With RPBE ΔSCF on r2SCAN+rVV10 geometries, we obtain for a surface Ta atom (bonded to 3 N, and to 2 Cl of the adsorbate; level with the adsorbate-free surface's top heavy atom) beside reacted MoO2Cl2 (split into ClMo (on Ta), 2 × O (on Ta) and Cl (on Ta)) on bare θ-TaN(0001), ending in Ta (adsorbed at a surface density of 1.12 × 10¹⁴ per cm²) (remark: its lab check passed, but had no case like this; the surface is metastable, as it has a lower form; its calibration, in a metal, may not carry over; other products may be lower) a Ta 4f7/2 BE (vs. E_F, one-point calibration to experiment) of 23.02 eV.
With r2SCAN ΔSCF on r2SCAN+rVV10 geometries, we obtain for a surface Ta atom (bonded to 10 Ta, and to C of the adsorbate; level with the adsorbate-free surface's top heavy atom) beside the adsorbed product of the step Et* → CH2=CH2* + H* (earlier: Et is adsorbed alone) on pristine Ta(110) (adsorbed at a surface density of 0.81 × 10¹⁴ per cm²) (remark: the product may have lower forms) a Ta 4f7/2 BE (vs. E_F, one-point calibration to experiment) of 21.98 eV, a Ta 4f7/2 CLS relative to the substrate component of 0.42 eV, a Ta 4f7/2 initial-state shift vs. the substrate line of 0.52 eV and a relaxation contribution to the Ta 4f7/2 chemical shift with respect to the substrate peak of -0.10 eV.